First-principles data

Formula, Functional, Remark, "E_ads (vs. isolated atom, negative = bound) [eV]"
isolated W adatom on Ru(0001) covered with 0.25 ML of S, r2SCAN+rVV10, this method missed its lab check on metal adatoms; the added element's arrangement is assumed, -6.569
one Cu adatom on Cu(100) with substitutional Ni at x = 0.25 in the first atomic layer, DFT (PBEsol), the same calculation in r2SCAN+rVV10 missed its lab check on metal adatoms; the added element's arrangement is assumed, -3.502